Simulation summary

| Formula | Symmetry | Method | Remark | Energy of formation [eV/atom] |
|---|---|---|---|---|
| rhombohedral Al₅P₃Bi₂ | #160 | r2SCAN+D4 | - | -0.3 |
| rhombohedral Sc₂SbTe | #166 | hybrid DFT (HSE06) | doubtful: it includes the strain energy of another functional's geometry | -1.2 |
| cubic intermetallic PdNiIn₂ | #225 | BEEF-vdW | - | -0.3 |
| trigonal SrBeSbH | #156 | r2SCAN+D4 | - | -0.7 |
| Mg2Zn2OTe3 | Cm | DFT (PBEsol) | - | -0.8 |
| WTeCl4 | P-1 | HSE06+D3(BJ) | - | -0.7 |
| Ba2SeH2 | P-3m1 | MACE-MPA-0 (machine-learned potential) | - | -1.1 |
| Heusler LiIrGa₂ | - | hybrid DFT (HSE06) | doubtful: it includes the strain energy of another functional's geometry | -0.6 |
| Zr6AlGa2N3 | C2/m | DFT (r2SCAN) | - | -1.2 |
| trigonal rubidium lanthanum silver iodide Rb₂LaAgI₆ | #164 | DFT (PBEsol) | - | -1.4 |
| In3B4P4As3 | R3m | r2SCAN+SOC | doubtful: it includes the strain energy of another functional's geometry | 0.1 |
| TiAuB | P-3m1 | DFT (PBEsol) | - | -0.7 |
| triclinic yttrium copper oxide Y₃CuO₆ | #2 | BLYP | doubtful: it includes the strain energy of another functional's geometry | -2.9 |
| monoclinic intermetallic Sc₆NiRu₂Ir₃ | #12 | DFT (PBEsol) | doubtful: it relaxed to a cell whose proportions differ from the given one's by over 8% | -0.8 |
| rhombohedral Sn₃GeSi₆ | #160 | optB88-vdW | - | 0.2 |
| Ag2ZrCl6 | R-3 | HSE06+D3(BJ) | - | -1.4 |